Compound & System & Functional & Remark & Lower principal misfit strain in the electrode fitted to the film (+ tensile, − compressive) [%] & Maximum principal strain of the electrode matched to the film (tensile positive) [%] \\
\hline
short-circuited MIM structure (insulator: wurtzite AlN(0001), electrodes: TaC(110)) & single-domain slab with 8 cation planes, TaC in the NaCl structure strained to fit it, atomically abrupt interfaces & r2SCAN+rVV10 & not checked against measurements & -1.5 & 0.5 \\